Pt3PdCoNiSi6 (Pm) / PET-OMat-S (machine-learned potential) / shear modulus (Hill average): 60.97 GPa / Young's modulus (Hill average): 163.7 GPa / highest zone-centre vibration of the computed cell: 396.9 cm⁻¹ / energy of mixing from Pt3PdNi2Si6 and Pt3PdCo2Si6 in the Pmm2 structure: -5.058 meV/atom / Poisson's ratio (Hill average): 0.342 / longitudinal speed of sound in a polycrystal: 5.071 km/s
Sc₅Sb₄Se (Immm, orthorhombic), (100) slab, 8.1 Å thick layer / r²SCAN / surface energy: 1.06 J/m²
CdZnSeTe (Pmn2₁, orthorhombic), copper replacing zinc (Cu_Zn), site fraction 1/8 / r2SCAN+D3(BJ)-ATM / substitution energy: 1.53 eV
thortveitite-type Sc₂Ge₂O₇ (C2/m, monoclinic), silver replacing germanium (Ag_Ge), site fraction 1/6 / r²SCAN / mean distance from the doped site to its 4 nearest neighbours: 1.996 Å / change in volume per atom: 1.705 %
In₂ZrF₆ (C2/m, monoclinic), (010) slab, 15.5 Å thick layer / PBEsol / calculated smallest direct gap: 2.911 eV
Li, thin (0001)-oriented layer, ≈15-Å-thick layer / TASK / density of states within about 0.2 eV of the Fermi level: 0.441 states/eV per atom
PbSnSSe (P2/m, monoclinic), gallium replacing lead (Ga_Pb) (next to 4 S and 2 Se), site fraction 1/8 / PET-MAD-S 1.6 (machine-learned potential) / substitution energy: 0.64 eV
HfIrCuAl (F-43m, cubic) / PET-OMAD-S (machine-learned potential) / longitudinal speed of sound in a polycrystal: 4.107 km/s / transverse speed of sound in a polycrystal: 1.546 km/s / elastic Debye temperature: 211.3 K